First-principles data

With hybrid DFT (HSE06), we obtain for the C-vacancy pair (C_{B}–V_{B}) in h-boron nitride (at the measured lattice, charge -1, spin 1/2, about Cs symmetry, nucleus: N with 2 B at 1.39 Å, with the most spin) a local p-channel spin population (PAW-sphere projection) of 0.324 electrons.
With hybrid DFT (HSE06), we obtain for the Ga-Si pair (Ga_{Hf}–Si_{Hf}) in ordered Hf0.5Zr0.5O2 (space group Pc) (polar orthorhombic phase, Hf and Zr in alternate (001) planes, charge 0, spin 1/2, about C1 symmetry, nucleus: O with 1 Si at 1.91 Å, 1 Hf at 2.10 Å, 1 O at 2.17 Å and 1 Zr at 2.23 Å, 2.17 Å from the atom with the most spin) (remark: a lower, rearranged state exists) a local p-channel spin population (PAW-sphere projection) of 0.233 electrons.
Calculations on Ir on Al's site in wurtzite AlN (space group P63mc) (charge -1, spin 3/2, about C3v symmetry, nucleus: N with 3 Al at 1.84 to 1.85 Å and 1 Ir at 2.14 Å, 2.14 Å from the atom with the most spin, mean of 3 alike) with hybrid DFT (HSE06) yield a local p-channel spin population (PAW-sphere projection) of 0.091 electrons.
With hybrid DFT (HSE06), we obtain for the Be-Fe pair (Be_{Ga}–Fe_{Ga}) in hexagonal gallium(III) nitride (charge -1, spin 5/2, about C1 symmetry, nucleus: N with 3 Ga at 1.94 to 1.95 Å and 1 Fe at 1.98 Å, 1.98 Å from the atom with the most spin) a local p-channel spin population (PAW-sphere projection) of 0.095 electrons.
With hybrid DFT (HSE06), we obtain for Pd on Hf's site in monoclinic HfO2 (space group P21/c) (charge -1, spin 1/2, about C1 symmetry, nucleus: O with 1 Pd at 1.97 Å and 2 Hf at 2.02 to 2.11 Å, 1.97 Å from the atom with the most spin) a local p-channel spin population (PAW-sphere projection) of 0.017 electrons.
Calculations on the Li-vacancy pair (Li_{Ga}–V_{O}) in monoclinic gallium(III) oxide (charge -1, spin 1/2, on the O site with 3 Ga at a mean 1.91 Å and the Ga site with 6 O at a mean 2.00 Å, about C1 symmetry, nucleus: O with 3 Ga at 1.84 to 1.94 Å, 1.86 Å from the atom with the most spin) with hybrid DFT (HSE06) (remark: this charge is never the stable one) yield a local p-channel spin population (PAW-sphere projection) of 0.055 electrons.
Calculations on the C-Zn pair (C_{Al}–Zn_{Al}) in alpha-aluminum oxide (space group R-3c) (charge +2, spin 1, about C1 symmetry, nucleus: O with 3 Al at 1.86 to 2.06 Å, 2.73 Å from the atom with the most spin) with hybrid DFT (HSE06) yield a local p-channel spin population (PAW-sphere projection) of 0.623 electrons.
Calculations on a Ga-for-Mg substitution in MgO (magnesia) (space group Fm-3m) (charge 0, spin 1/2, about Oh symmetry, nucleus: O with 5 Mg at 2.06 to 2.11 Å and 1 Ga at 2.19 Å, 2.19 Å from the atom with the most spin, mean of 6 alike) with hybrid DFT (HSE06) (remark: this charge is never the stable one) yield a local p-channel spin population (PAW-sphere projection) of 0.050 electrons.
With hybrid DFT (HSE06), we obtain for the C-Ta pair (C_{O}–Ta_{Zr}) in monoclinic zirconium dioxide (charge 0, spin 1/2, on the O site with 4 Zr at a mean 2.21 Å, about C1 symmetry, nucleus: O with 3 Zr at 2.15 to 2.30 Å and 1 Ta at 2.28 Å, 2.63 Å from the atom with the most spin) (remark: this charge is never the stable one) a local p-channel spin population (PAW-sphere projection) of 0.022 electrons.
With hybrid DFT (HSE06), we obtain for the Ca-N pair (Ca_{Y}–N_{O}) in cubic yttria (space group Ia-3) (charge +2, spin 1, on the Y site with 6 O at a mean 2.28 Å, about C1 symmetry, nucleus: O with 1 N at 1.26 Å, 1 Ca at 2.39 Å and 2 Y at 2.62 to 2.63 Å, 1.26 Å from the atom with the most spin) a local p-channel spin population (PAW-sphere projection) of 0.423 electrons.